With r²SCAN, we obtain for the (0001) surface of LaAuGe in P63mc (ending in La over Ge) an E_vac − EF of 3.26 eV.
With r²SCAN, we obtain for the PrMn4Al8(101) surface in I4/mmm, No. 139 (a half layer of Al termination above PrMn2Al2) an E_vac − EF of 3.79 eV.
Calculations on a native silicon interstitial (Si_i) in Hf3SiO8 in I-42m, No. 121 (at the chemical potential limit most favorable to the defect) with r²SCAN with HSE06 band edges yield a defect formation energy of the +4 charge state for EF at the valence band edge of -10.71 eV, a defect formation energy of the +3 charge state for EF at the valence band edge of -5.54 eV, a defect formation energy of the +2 charge state for EF at the valence band edge of -1.95 eV, a defect formation energy of the +1 charge state for EF at the valence band edge of 3.16 eV, a defect formation energy of the 0 charge state for EF at the valence band edge of 7.05 eV and a defect formation energy of the -1 charge state for EF at the valence band edge of 11.62 eV.
Calculations on the AgCoF3(01-12) surface in R-3c, No. 167 (AgF termination above F, from the bulk band edges) with r²SCAN+U yield an E_vac − E_CBM of 4.13 eV.
Calculations on Co3In2O8 in C2/m, No. 12 with r²SCAN yield a nearest-neighbour Co–O distance of 1.85 angstrom and a nearest-neighbour In–O distance of 2.10 angstrom.
With DD-RSH-CAM, we obtain for a native oxygen interstitial (O_i) in BaGe2O5 (barium digermanate) in Cmce, No. 64 (remark: further charges may be stable) an E(0/-2) - E_VBM of 3.43 eV and an E_CBM - E(0/-2) of 2.08 eV.
With r²SCAN, we obtain for the Sr6YRh(BO3)6(3-2-12) surface in R-3, No. 148 (O termination above O, O and O, from the bulk band edges) an E_vac − E_CBM of 2.53 eV.
Calculations on diffusion of the In_Ga-V_Ga complex in β-gallium(III) oxide (q=-3) with RPA+ on r²SCAN's orbitals (remark: The r2SCAN search in the smaller supercell gave a path whose top lies 0.4 eV above this path's highest saddle in that same cell; this method missed its lab check) yield a [0 1 0] migration barrier of 1.85 eV.
Calculations on Ba2LuO4 in I4/mmm, No. 139 with r²SCAN yield an enthalpy of formation of -2.98 eV per atom.
Calculations on the vacancy-niobium pair (VO–NbHf) in monoclinic hafnia in P2_1/c, No. 14 with PBE0 yield an E(+3/+2) - E_VBM of 3.43 eV, an E(+2/+1) - E_VBM of 3.89 eV, an E(+1/0) - E_VBM of 4.26 eV, an E(0/-1) - E_VBM of 4.99 eV, an E(-1/-2) - E_VBM of 5.78 eV and an E(-2/-3) - E_VBM of 5.91 eV.
Calculations on a vacancy on the silicon sublattice (VSi) in burpalite (Na2CaZrSi2O7F2) (Wyckoff position 4e at (0.35, 0.62, 0.83)) with r²SCAN with HSE06 band edges (remark: further charges may be stable) yield a 300 K emission peak width (FWHM) for capture of a CBM electron by the -3 charge state of 0.81 eV.
With r²SCAN, we obtain for the UCuGa(10-10) surface in P6_3/mmc, No. 194 (CuGa termination above 2 U) a site-projected magnetic moment of the outermost U atoms of 2.31 μ_B.
Calculations on zirconium at the lutetium position (ZrLu) in Lu3B5O12 in Pmna, No. 53 (Wyckoff position 4e at (0.13, 0, 0)) with HSE yield an E(+1/0) - E_VBM of 4.82 eV and an E_CBM - E(+1/0) of 2.35 eV.
Calculations on a random alloy of Sr(Gd0.625Y0.375)2O4 in Pnma, No. 62 with HSE yield a computed band gap of 5.12 eV.
Calculations on the Ca2NiSn2(010) surface in C2/m, No. 12 (Ca2NiSn2 termination above Ca2NiSn2) with r²SCAN yield an E_surf of 1.01 J/m2.
Calculations on the scandium-calcium pair (ScZr–CaZr) in monoclinic zirconium dioxide with HSE (remark: the host may rearrange around Ca_Zr–Sc_Zr(0); the host may rearrange around Ca_Zr–Sc_Zr(-1)) yield an E(0/-1) - E_VBM of 1.00 eV and an E_CBM - E(0/-1) of 4.21 eV.
With HSE, we obtain for the Sb8Se9S3(001) surface in P-1, No. 2 (2 Se termination above 2 Sb and Se, from the bulk band edges) an E_vac − E_CBM of 4.06 eV.
Calculations on a random alloy of La0.7Ca0.3Mg2Ni9 in R-3m, No. 166 with r²SCAN yield an E_mix of 0.7 meV atom⁻¹, a ΔH_mix/[x(1 − x)] of 0.042 eV per shared site, a total spin moment per atom of 0.28 μB/atom, a mass density of 7.14 g/cc and a (V − V_Vegard)/V_Vegard of 0.0 %.
Calculations on the (10-10) surface of SrIr2P2 in P3221 (ending in P over IrP, from the bulk band edges) with r²SCAN yield an ionization potential of 4.57 eV.
Calculations on RbLiPbSe2 in C2/m, No. 12 with r²SCAN+rVV10 yield an energy above the convex hull of 42 meV atom⁻¹, a cohesive energy (E_coh) of 3.25 eV per atom, a mass density of 4.84 g/cc and a ΔHf (incl. SOC) of -1.032 eV per atom.
Calculations on a self-trapped hole in low-temperature monoclinic bismuth phosphate with r²SCAN yield a trapping energy of 0.67 eV, a level energy relative to the VBM (E − E_VBM) of 1.98 eV and a structural distortion energy ΔE_dist of 1.31 eV.
Calculations on a hydrogen interstitial (H_i) in TaRuAs in F-43m, No. 216 with HSE yield an E(+1/-1) - E_VBM of 1.22 eV and an E_CBM - E(+1/-1) of 0.11 eV.
Calculations on a vacancy on the oxygen sublattice (VO) in SrCa5O6 in C2/m, No. 12 (on the 8j site with fractional coordinates 0.24, 0.33, 0.75) with r²SCAN with HSE06 band edges (remark: further charges may be stable) yield a number of unpaired spins in charge state +2 of 0.00, a number of unpaired spins in charge state +1 of 1 and a number of unpaired spins in charge state 0 of 0.00.
With r²SCAN, we obtain for a neutral vacancy on the sulfur sublattice (VS) in Ba2YAg5S6 in C2/m, No. 12 (S-rich chemical potentials, position 4i, (x, y, z) = (0.16, 0, 0.1)) a defect formation enthalpy ΔHf of 2.06 eV.